RPBE run on N dopant at the fcc-Cu Σ19[1-10](331) STGB, one impurity atom per 1.11 nm² (remark: only its sign in r2SCAN was checked against measurements) finished: Rice-Wang embrittlement energy per solute atom, signed negative for embrittlers and positive for cohesion enhancers, solute at its lowest-energy site on either fracture surface = -0.44 eV
DFT (r2SCAN) run on Ru substituting for Ni at the coincidence interface of NiAl(110) with Ru(0001), one solute atom per 0.93 nm², matched at 8:15 surface cells, rotated by 30°, Ru strained by -0.2% and -2.2% (remark: this method missed its lab check; an idealized interface, with no sites tried inside the Ru; the conductor would break within itself first) finished: Rice-Wang ΔW_sep per solute, solute retained on the cleaved NiAl surface (< 0 embrittling) = 0.16 eV, areal change in work of separation caused by the solute (negative if embrittling), solute on the NiAl fracture surface = 0.03 J m-2
DFT (r2SCAN) run on La at the Σ3 (111)[1-10] symmetric tilt grain boundary in bcc Mo, one solute atom per 0.69 nm² (remark: only its sign was checked against measurements) finished: free-surface minus interface segregation energy per solute atom (Rice-Wang, negative = embrittling), with the solute at its as-cleaved surface site = -1.20 eV, Δ(2γ_int), solute left at its as-cleaved site = -0.28 J m-2
RPBE run on F interstitial segregant at the (112)[1-10] symmetrical tilt grain boundary in C11b-type MoSi2, one impurity atom per 0.82 nm² (remark: not checked against measurements; on the faces it's nearly two separate defects) finished: free-surface minus interface segregation energy per solute atom (Rice-Wang, negative = embrittling), with the solute at its as-cleaved surface site = -3.07 eV
DFT (r2SCAN) run on Mn-for-Al substitution at the Σ5 (210)[001] symmetric tilt grain boundary in RuAl of CsCl type, one impurity atom per 1.19 nm² (remark: not checked against measurements; the host has moments that may be an artifact) finished: Rice-Wang embrittlement energy per solute atom, signed negative for embrittlers and positive for cohesion enhancers, solute at its lowest-energy site on either fracture surface = 0.00 eV, ΔW_sep (solute at its lowest-energy fracture-surface site) = 0.00 J m-2, energy to transfer the solute from a substitutional site in bulk RuAl to its most stable site on either fracture surface = -0.07 eV
DFT (PBEsol) run on Ta in the symmetric tilt Σ3(112)/[1-10] GB of fcc Ir, one impurity atom per 0.72 nm² (remark: only its sign in r2SCAN was checked against measurements) finished: Rice-Wang embrittlement energy per solute atom, signed negative for embrittlers and positive for cohesion enhancers, solute at its lowest-energy site on either fracture surface = -0.35 eV
DFT (r2SCAN) run on Ni at the coincidence interface of Mo(110) with Ti(0001), one solute atom per 1.05 nm², matched at 15:14 surface cells, rotated by 0.4°, Ti strained by 1.4% and -0.6% (remark: this method missed its lab check; an idealized interface, with no sites tried inside the Ti; the partner has distorted; may depend strongly on the coverage; the host has moments that may be an artifact) finished: Rice-Wang change in work of separation per solute atom, solute on the Mo fracture surface (negative if embrittling) = 1.18 eV, change in work of separation per unit area (solute on the Mo fracture surface) = 0.18 J m-2
DFT (PBEsol) run on substitution of Si by Sb at the coincidence interface formed by the Si-terminated (111) surface of NiSi2 and the Ta-terminated (0001) surface of WC-type TaN, areal solute density 1/0.88 nm⁻², commensurate 7:12 surface cells, θ = 10.9°, ε(TaN) = -1%, -1% (remark: the same calculation in r2SCAN missed its lab check; an idealized interface, with no sites tried inside the TaN; the conductor would break within itself first) finished: Rice-Wang ΔW_sep per solute, solute retained on the cleaved NiSi2 surface (< 0 embrittling) = -1.43 eV
DFT (r2SCAN) run on Mg segregated at the Σ7 (321)[-111] symmetric tilt grain boundary in fcc Rh, one impurity atom per 0.81 nm² (remark: only its sign was checked against measurements; the host has moments that may be an artifact) finished: free-surface minus interface segregation energy per solute atom (Rice-Wang, negative = embrittling), with the solute at its as-cleaved surface site = -0.22 eV, Δ(2γ_int), solute left at its as-cleaved site = -0.04 J m-2
RPBE run on Co replacing Si at the (114)[1-10] STGB in C11b WSi2, one impurity atom per 0.82 nm² (remark: not checked against measurements; the fracture surfaces are metastable) finished: free-surface minus interface segregation energy per solute atom (Rice-Wang, negative = embrittling), with the solute at its as-cleaved surface site = 1.84 eV
DFT (r2SCAN) run on Ta at the coincidence-lattice interface between Ir(111) and Si-terminated 3C-SiC(111), areal solute density 1/0.77 nm⁻², commensurate 4:3 surface cells, θ = 30°, ε(SiC) = 1.9%, 1.9% (remark: this method missed its lab check; an idealized interface, with no sites tried inside the SiC; the conductor would break within itself first) finished: Rice-Wang change in work of separation per solute atom, solute on the Ir fracture surface (negative if embrittling) = -0.29 eV, change in work of separation per unit area (solute on the Ir fracture surface) = -0.06 J m-2
RPBE run on Ir at the coincidence-site-lattice interface Cu(111)/bcc Ta(110), areal solute density 1/0.78 nm⁻², commensurate 14:10 surface cells, θ = 10.2°, ε(Ta) = 3.1%, -2.7% (remark: the same calculation in r2SCAN missed its lab check; an idealized interface, with no sites tried inside the Ta; the conductor would break within itself first) finished: Rice-Wang change in work of separation per solute atom, solute on the Cu fracture surface (negative if embrittling) = 1.32 eV
RPBE run on magnesium segregated at the Mo(110)∥TiN(001) coincidence interface, areal solute density 1/0.84 nm⁻², commensurate 12:10 surface cells, θ = 26.2°, ε(TiN) = -1.9%, -4.1% (remark: the same calculation in r2SCAN missed its lab check; an idealized interface, with no sites tried inside the TiN; the fracture surfaces are metastable) finished: Rice-Wang ΔW_sep per solute, solute retained on the cleaved TiN surface (< 0 embrittling) = 1.13 eV
DFT (r2SCAN) run on interstitial B at the coincidence interface of IrAl(110) with Ta-terminated WC-type TaN(0001), one solute atom per 1.14 nm², matched at 9:16 surface cells, rotated by 5.9°, TaN strained by -0.4% and -4.2% (remark: this method missed its lab check; an idealized interface, with no sites tried inside the TaN; the host has moments that may be an artifact; the conductor would break within itself first) finished: Rice-Wang ΔW_sep per solute, solute retained on the cleaved IrAl surface (< 0 embrittling) = -0.11 eV, areal change in work of separation caused by the solute (negative if embrittling), solute on the IrAl fracture surface = -0.02 J m-2
RPBE run on Ti at the coincidence interface of Ru(0001) with β-Si3N4(0001), one solute atom per 1.58 nm², matched at 25:3 surface cells, rotated by 30°, Si3N4 strained by 2.6% and 2.6% (remark: the same calculation in r2SCAN missed its lab check; an idealized interface, with no sites tried inside the Si3N4; the fracture surfaces are metastable; includes a transfer of charge that parted faces wouldn't have) finished: Rice-Wang ΔW_sep per solute, solute retained on the cleaved Si3N4 surface (< 0 embrittling) = 1.30 eV
DFT (PBEsol) run on Cu substituting for Ni at the coincidence interface of NiAl(110) with N-terminated wurtzite AlN(000-1), one solute atom per 0.93 nm², matched at 8:11 surface cells, rotated by 12.4°, AlN strained by 3.7% and -2.7% (remark: the same calculation in r2SCAN missed its lab check; an idealized interface, with no sites tried inside the AlN; the conductor would break within itself first) finished: Rice-Wang ΔW_sep per solute, solute retained on the cleaved NiAl surface (< 0 embrittling) = -0.10 eV
RPBE run on Sn at the Σ7 (0001) twist grain boundary in hcp Ru, one solute atom per 1.33 nm² (remark: only its sign in r2SCAN was checked against measurements) finished: Rice-Wang embrittlement energy per solute atom, signed negative for embrittlers and positive for cohesion enhancers, solute at its lowest-energy site on either fracture surface = -1.67 eV
DFT (PBEsol) run on manganese segregated at the Ru(0001)∥N-terminated WC-type TaN(0001) coincidence interface, areal solute density 1/1.01 nm⁻², commensurate 16:13 surface cells, θ = 13.9°, ε(TaN) = 2.2%, 2.2% (remark: the same calculation in r2SCAN missed its lab check; an idealized interface, with no sites tried inside the TaN; the fracture surfaces are metastable) finished: Rice-Wang change in work of separation per solute atom, solute on the Ru fracture surface (negative if embrittling) = 0.57 eV
RPBE run on interstitial F at the coincidence interface of B20 CoSi(001) with TiN(001), areal solute density 1/0.77 nm⁻², commensurate 4:9 surface cells, θ = 0°, ε(TiN) = -2.4%, -2.4% (remark: the same calculation in r2SCAN missed its lab check; an idealized interface, with no sites tried inside the TiN; the interface was relaxed in a higher electronic state; the host has moments that may be an artifact) finished: Rice-Wang ΔW_sep per solute, solute retained on the cleaved TiN surface (< 0 embrittling) = -2.56 eV
DFT (r2SCAN) run on Mo on Cu sites at the (211) twin boundary in θ-CuAl2, one impurity atom per 0.74 nm² (remark: not checked against measurements; may depend strongly on the coverage) finished: Rice-Wang embrittlement energy per solute atom, signed negative for embrittlers and positive for cohesion enhancers, solute at its lowest-energy site on either fracture surface = 0.07 eV, ΔW_sep (solute at its lowest-energy fracture-surface site) = 0.02 J m-2, energy to transfer the solute from a substitutional site in bulk CuAl2 to its most stable site on either fracture surface = -0.72 eV
RPBE run on fcc Au Σ11 (113)[1-10] symmetric tilt grain boundary containing O solute, one impurity atom per 0.71 nm² (remark: only its sign in r2SCAN was checked against measurements) finished: Rice-Wang embrittlement energy per solute atom, signed negative for embrittlers and positive for cohesion enhancers, solute at its lowest-energy site on either fracture surface = -1.01 eV
RPBE run on interstitial F at the coincidence interface of Al3Sc(111) with N-terminated wurtzite AlN(000-1), one solute atom per 1.16 nm², matched at 4:13 surface cells, rotated by 13.9°, AlN strained by 3.2% and 3.2% (remark: the same calculation in r2SCAN missed its lab check; an idealized interface, with no sites tried inside the AlN; the conductor would break within itself first; the fracture surfaces are metastable) finished: Rice-Wang ΔW_sep per solute, solute retained on the cleaved Al3Sc surface (< 0 embrittling) = -1.08 eV
RPBE run on Si at the Σ7 (321)/[-111] symmetric tilt GB in bcc W, one impurity atom per 0.94 nm² (remark: only its sign in r2SCAN was checked against measurements) finished: Rice-Wang embrittlement energy per solute atom, signed negative for embrittlers and positive for cohesion enhancers, solute at its lowest-energy site on either fracture surface = -0.90 eV
DFT (r2SCAN) run on Sb substituting for Si at the coincidence interface of Si-terminated CoSi2(111) with bcc Ta(110), one solute atom per 1.22 nm², matched at 5:8 surface cells, rotated by 24.7°, Ta strained by 0.5% and -1.5% (remark: this method missed its lab check; an idealized interface, with no sites tried inside the Ta; the conductor would break within itself first) finished: Rice-Wang change in work of separation per solute atom, solute on the Ta fracture surface (negative if embrittling) = -2.26 eV, change in work of separation per unit area (solute on the Ta fracture surface) = -0.30 J m-2